With PBE+D3(BJ), we obtain for Pt5SSe5Te4 in #8 a mean density of states in a window of roughly ±0.4 eV centred on EF of 0.306 states/eV per atom.

Calculations on cubic ReO3 in #221 with optB88-vdW (remark: doubtful) yield a mean density of states in a window of roughly ±0.4 eV centred on EF of 0.284 states/eV per atom.

Calculations on the neutral point defect Va_Hf in a sheet of HfSnS2Se2 (periodic cell with 36 atoms) with PBEsol (remark: doubtful) yield a mean density of states in a window of roughly ±0.4 eV centred on EF of 0.166 states/eV per atom.

With PBE, we obtain for Pd6BiSb3Se4 in #8 a mean density of states in a window of roughly ±0.4 eV centred on EF of 0.342 states/eV per atom and a mixing energy relative to Pd3Bi2Se2 and Pd3Sb2Se2 in the C2/m structure of -8.585 meV/atom.

With PBE, we obtain for CrMoCN in #25 a mean density of states in a window of roughly ±0.4 eV centred on EF of 0.450 states/eV per atom.

Calculations on the point defect Si_As in SrCu4As2 in #166 (x_Si = 25%) with r2SCAN yield a mean density of states in a window of roughly ±0.4 eV centred on EF of 0.241 states/eV per atom.

With LDA, we obtain for Ti2Nb3N5 in P-6m2 a mean density of states in a window of roughly ±0.4 eV centred on EF of 0.442 states/eV per atom.

Calculations on pyrite-type AuSb2 with r2SCAN yield a mean density of states in a window of roughly ±0.4 eV centred on EF of 0.393 states/eV per atom.

Calculations on the point defect Ni_Si in Ti3Co3GeSi2 in #157 (1-in-6 replacement) with RPBE (remark: doubtful: the average over energy may be far from the value at the Fermi level itself, and can even change the other way) yield a mean density of states in a window of roughly ±0.4 eV centred on EF of 0.749 states/eV per atom.

With PBE+D3(BJ), we obtain for the point defect As_S (next to 3 Mo) in TaMoS2Te2 in #156 (1-in-8 replacement) (remark: doubtful: the cell may not be fully relaxed) a mean density of states in a window of roughly ±0.4 eV centred on EF of 0.523 states/eV per atom.

With PBE, we obtain for the neutral point defect Va_Ge (next to 4 Pb) in SnPb2CGe2 in #156 (periodic cell with 24 atoms) a mean density of states in a window of roughly ±0.4 eV centred on EF of 0.389 states/eV per atom.

Calculations on Hf2GeSiTe2 in P-4m2 with PBE yield a mean density of states in a window of roughly ±0.4 eV centred on EF of 0.165 states/eV per atom.

With WC, we obtain for F substituting for O (next to 1 Ti and 1 W) in TiWO5 in Pmn21 (10% F) a mean density of states in a window of roughly ±0.4 eV centred on EF of 0.228 states/eV per atom.

Calculations on the neutral point defect Pb_Ag (3-fold site) in Ag5Pb2O6 in #162 (periodic cell with 26 atoms) with PBEsol yield a mean density of states in a window of roughly ±0.4 eV centred on EF of 0.170 states/eV per atom.

Calculations on the point defect In_Pt (6-fold site) in ZrPt2Se3Te3 in #8 (x_In = 16.7%) with vdW-DF2 yield a mean density of states in a window of roughly ±0.4 eV centred on EF of 0.311 states/eV per atom.

Calculations on the point defect As_Se (next to 3 W) in TaWSe4 in #187 (6.25% As doping, +0.5% biaxial strain in the (0001) plane) with PBEsol (remark: doubtful) yield a mean density of states in a window of roughly ±0.4 eV centred on EF of 0.477 states/eV per atom.

Calculations on the point defect Mn_Ti in hexagonal Laves phase TiFe2 (x_Mn = 25%) with WC (remark: doubtful) yield a mean density of states in a window of roughly ±0.4 eV centred on EF of 1.025 states/eV per atom, a DOS spin polarization near EF of 0.94 %, a M_tot per cell of 15.06 μB and a maximum site-projected spin moment of 3.263 μB.

Calculations on the point defect W_Hf in HfTi3Si4 in #6 (1-in-4 replacement) with AM05 yield a mean density of states in a window of roughly ±0.4 eV centred on EF of 0.405 states/eV per atom.

Calculations on Ti4CN3 in #123 with LAK yield a mean density of states in a window of roughly ±0.4 eV centred on EF of 0.350 states/eV per atom.

Calculations on the neutral point defect Va_As in KFe2As2 in #139 (periodic cell with 25 atoms) with r2SCAN (remark: doubtful) yield a mean density of states in a window of roughly ±0.4 eV centred on EF of 0.471 states/eV per atom, a DOS spin polarization near EF of -28.75 %, a M_tot per cell of 11.74 μB and a maximum site-projected spin moment of 2.422 μB.

Calculations on the neutral point defect Va_N (next to 6 Mo) in WMo3N4 in #187 (periodic cell with 32 atoms) with r2SCAN yield a mean density of states in a window of roughly ±0.4 eV centred on EF of 0.391 states/eV per atom.

With PBEsol, we obtain for TaFePtNi in #99 a mean density of states in a window of roughly ±0.4 eV centred on EF of 0.940 states/eV per atom, a DOS spin polarization near EF of -39.78 % and a maximum site-projected spin moment of 2.908 μB.

With PBEsol, we obtain for the neutral point defect Va_Cs in CsTiF3 in #221 (periodic cell with 40 atoms) (remark: doubtful) a mean density of states in a window of roughly ±0.4 eV centred on EF of 0.583 states/eV per atom and a DOS spin polarization near EF of 99.97 %.

Calculations on LiFe6Ge4 in #166 with r2SCAN (remark: not the ground state) yield a mean density of states in a window of roughly ±0.4 eV centred on EF of 0.448 states/eV per atom, a DOS spin polarization near EF of -15.14 % and a maximum site-projected spin moment of 2.398 μB.

With r2SCAN, we obtain for a neutral Sb-on-Te antisite (next to 3 Ga) in Ge2SbGaTe5 in P3m1 (36-atom cell) a mean density of states in a window of roughly ±0.4 eV centred on EF of 0.212 states/eV per atom.

Calculations on SnSi5Ge3C3 in #8 with PBE+rVV10L yield a mean density of states in a window of roughly ±0.4 eV centred on EF of 0.103 states/eV per atom.

Calculations on PtCuAl2 in P4mm with r2SCAN yield a mean density of states in a window of roughly ±0.4 eV centred on EF of 0.295 states/eV per atom.

With rev-vdW-DF2, we obtain for the point defect P_C (next to 6 Ta) in Zr3Ta4C7 in #12 (x_P = 7.14%) a mean density of states in a window of roughly ±0.4 eV centred on EF of 0.294 states/eV per atom.

Calculations on CoPt3Si4 in #6 with revTPSS yield a mean density of states in a window of roughly ±0.4 eV centred on EF of 0.258 states/eV per atom.

Calculations on NbW2MoSe8 in Pmm2 with GFN1-xTB (tight binding) yield a mean density of states in a window of roughly ±0.4 eV centred on EF of 0.308 states/eV per atom.

With r2SCAN, we obtain for the neutral point defect Va_In (3-fold site) in In2NAs in #160 (-2% biaxial strain in the (0001) plane of the ordered structure, 28-atom supercell) a mean density of states in a window of roughly ±0.4 eV centred on EF of 0.230 states/eV per atom.

Calculations on Zr5Al2C3 in #166 with r2SCAN+rVV10 yield a mean density of states in a window of roughly ±0.4 eV centred on EF of 0.307 states/eV per atom.